Computed values

Calculations on Ni substituting for Cu (Ni_Cu) (site 3 of 3) in Sr2Cu4AlGe3 in C222, No. 21 (1 in 12) with DFT-PBEsol yield a substitution energy of -0.41 eV.